| Compound | Space group | Case | Functional | Remark | Theoretical energy band gap [eV] | lab value |
|---|---|---|---|---|---|---|
| Co4N | Pm-3m | (001) plane strained biaxially by +2.25%, remaining dimensions unchanged | DFT (r2SCAN) | - | 0.00 | - |
| TeO2H2 | P4/mmm | - | rev-vdW-DF2 | - | 0.00 | - |
| Zn2In2S2Se3 | P-3m1 | - | HSE06+D3(BJ) | - | 1.34 | - |
| chalcopyrite CuAlS2 | - | (110) in-plane biaxial strain of +2% | hybrid DFT (HSE06) | - | 3.05 | unstrained CuAlS2 (chalcopyrite, I-42d): band gap = 3.5 eV |
| SO3 | P-421c | - | LC-ωPBE | - | 13.48 | - |
| Pd6AuCu2Sn3 | Pmmm | (010) plane strained biaxially by -2.25%, remaining dimensions unchanged | DFT-PBEsol | - | 0.00 | - |
| HfTi2Zn2Al2 | C2/m | (001) in-plane biaxial strain of +1.5% | r²SCAN+SOC | - | 0.00 | - |
| Ir5Sn2 | P4/mmm | - | HISS | doubtful: it relaxed to a cell whose proportions differ from the given one's by over 8% | 0.00 | - |